Q: What does r²SCAN+rVV10 give for one Kr atom in MgAl2O4 glass (at one cell's lowest site, centred 2.12 Å from the nearest atom of the undisturbed glass, closest contact Kr to O 2.61 Å, at rest) (remark: a learned potential made the glass; bonds of the glass change)?
A: The Kr Bader charge is -0.02 e, the largest atomic displacement u_max (glass atoms only) is 0.77 Å and the glass deformation energy E_def is 0.92 eV.